First-principles data

1. CeU4O10 (No. 166): r2SCAN+U V/N 14 Å3/atom